First-principles data

[HSE06] Mo4TaZr (No. 216), keeping the HfZrMo4 lattice: density of states within about 0.2 eV of the Fermi energy = 0.430 states/eV per atom
[PBEsol] CdLaMgSc (No. 216), +2% [100] uniaxial strain: density of states within about 0.2 eV of the Fermi energy = 1.223 states/eV per atom, mean Fermi velocity ⟨vF⟩ = 2.399 10⁵ m/s, elastic strain energy = 1.621 meV atom⁻¹, stress along the uniaxial loading direction (positive for tension) = 1.066 GPa
[PBEsol] CuHfZr2 (No. 123): density of states within about 0.2 eV of the Fermi energy = 0.794 states/eV per atom, mean Fermi velocity ⟨vF⟩ = 2.915 10⁵ m/s, arithmetic mean of the Voigt and Reuss shear moduli = 49.02 GPa, aggregate Young's modulus Y (VRH) = 128.9 GPa, C11 = 186.7 GPa, C12 = 63.81 GPa
[PBEsol] Al2PtRu (No. 225): density of states within about 0.2 eV of the Fermi energy = 0.300 states/eV per atom, mean Fermi velocity ⟨vF⟩ = 4.639 10⁵ m/s, direction-averaged ωp = 4.470 eV, directionally averaged resistivity–mean free path product = 19.13 10⁻¹⁶ Ω m²
[r2SCAN] Al3PtRhRu (No. 38), (001) plane strained biaxially by -1.5%: density of states within about 0.2 eV of the Fermi energy = 0.197 states/eV per atom, elastic strain energy = 7.733 meV atom⁻¹, half-trace of the in-plane stress tensor (compression negative) = -6.321 GPa
[r2SCAN] Ge2TiV2W (No. 99): density of states within about 0.2 eV of the Fermi energy = 0.566 states/eV per atom
[WC] CuLa2Si2Zn (No. 187): density of states within about 0.2 eV of the Fermi energy = 0.863 states/eV per atom
[MS2] Al4AsInN4 (No. 160) (remark: doubtful): density of states within about 0.2 eV of the Fermi energy = 0.096 states/eV per atom